DFT (PBEsol) predicts that the band of the O-H stretch of OH bonded to Mg and Si (one mode per cell) at the reacting site after the step O-SiMe3* + MgCp2 → O-Mg(C5H5)* + Si(C5H5)Me3 (earlier: SiMe3(NMe2) binds at O-H and loses NMe2 as HNMe2) on α-cristobalite SiO2(101) with 4.9 single silanols per nm² (1.6 nm² cell) (remark: not checked against measurements; the product may have lower forms) has an infrared intensity per cell for polarization perpendicular to the surface of 41 km/mol.
rev-vdW-DF2 predicts that the band of the bend of OH bonded to Ga and In (the lower in wavenumber of 2 such; one mode per cell) at the reacting site before the step O-MoO2Cl* + H2O → O-MoO2(OH)* + HCl (earlier: MoO2Cl2 binds at O-H and loses Cl as HCl) on amorphous InGaZnO4 with 6.9 OH/nm² (1.2 nm² surface cell) (remark: not checked against measurements; one small patch, and a learned potential made the glass) has an infrared intensity per cell for polarization perpendicular to the surface of 1.9 km/mol.